Simulation summary

According to GGA-PBEsol, ordered In0.5Ga0.5BN2 (I-42m) has a polycrystalline shear wave velocity of 4.846 km/s and a Debye temperature Θ_D from the average sound velocity of 766.8 K.

At the GGA-PBEsol level, ordered Ga0.25Al0.75P0.25As0.75 (Pm) shows a polycrystalline shear wave velocity of 3.324 km/s and a Debye temperature Θ_D from the average sound velocity of 391.5 K.

According to r²SCAN, Hf2NSi (Immm) has a polycrystalline shear wave velocity of 2.352 km/s and a Debye temperature Θ_D from the average sound velocity of 317.1 K.

At the GGA-PBEsol level, BBaLaS4 (C2/m) shows a polycrystalline shear wave velocity of 2.367 km/s and a Debye temperature Θ_D from the average sound velocity of 274.2 K.